| Crystal | Case | Theory | Remark | Forward activation energy [eV] | Reverse reaction barrier [eV] | Energy change of the reaction (products minus reactants) [eV] |
|---|---|---|---|---|---|---|
| a Si dangling bond (backed by three O) near the interface of SiO2 on the polar faces of 4H-SiC | 4.6 Å into the amorphous SiO2 from interface 1, the Si face, (0001), of 4H-SiC against SiO2, total charge 0, reaction: Si-H + H2O → Si-OH + H2 | RPBE | one path at one site in one model; not checked against measurements | 1.68 | 2.33 | -0.65 |